{"formula": "TaWSi4", "case": "(010) film, about 8 Å thick ({001} on the underlying tetragonal axes)", "xc": "r2SCAN", "remark": "doubtful", "electronic density of states near the Fermi level (within about 0.2 eV) [states/eV per atom]": 0.328}
{"formula": "LiAlO2", "sg": "P41212", "xc": "PBE", "cell length a [Å]": 5.229, "c [Å]": 6.303, "ρ_calc [g/cm³]": 2.541, "average nearest-neighbor distance ⟨dNN⟩ [Å]": 1.822, "separation of the closest pair of atoms [Å]": 1.775, "experiment": "a = 5.169, c = 6.268 Å (γ, tetragonal), density 2.56 g/cm³ (γ, theoretical density)"}
{"formula": "Ti2ZrC3", "sg": "P-3m1", "xc": "LDA", "electronic density of states near the Fermi level (within about 0.4 eV) [states/eV per atom]": 0.167}
{"formula": "ZrHf5N6", "sg": "P2/m", "case": "O_N defect (site 2 of 4), on 1 of 12 sublattice sites", "xc": "PBEsol", "cell length a [Å]": 5.520, "unit cell dimension b [Å]": 3.184, "c [Å]": 7.791, "average bond length at the dopant site (6 nearest neighbors) [Å]": 2.308, "change in average atomic volume [%]": 0.080}